Q: What does r²SCAN give for Ti6InSi (space group P-6m2)?
A: The Ti 3d partial density of states at the Fermi level per eV per Ti atom is 0.72, the In 5s partial density of states at the Fermi level per eV per In atom is 0.006, the In 5p partial density of states at the Fermi level per eV per In atom is 0.29 and the Si 3p partial density of states at the Fermi level per eV per Si atom is 0.19.

Q: What does r²SCAN give for HfGa7 (space group Fm-3m)?
A: The Hf 5d partial density of states at the Fermi level per eV per Hf atom is 0.59, the Ga 4s partial density of states at the Fermi level per eV per Ga atom is 0.091 and the Ga 4p partial density of states at the Fermi level per eV per Ga atom is 0.24.